First-principles data

We ran ωB97M-V/SMD//B3LYP-D4 on the breaking of the Si-N bond by F⁻(aq) in silicon nitride modeled as the cluster Si(NHSiH3)2(NH2)-NH2 (3 further explicit waters, etchant at 1 mol/L, associative path) (remark: this method missed its lab check; in ωB97M-V/SMD it lies below a neighboring minimum, so is no barrier from that side) and found that its Gibbs energy of the second transition state relative to the separated reactants (H transfer, 25 °C) is 43.0 kJ/mol. When (Sc, Mo) co-doped anatase TiO2 (2 Sc_Ti + 1 Mo_Ti in 16 f.u.) (lowest arrangement found, stress-free, space group P-4m2, the ideal anatase cell's axes a ≤ b) is calculated with PBEsol (remark: not checked against measurements), the lattice constant a is 3.792 Å, the lattice constant b is 3.792 Å, the lattice constant c is 9.693 Å and the volume per formula unit is 34.84 Å³.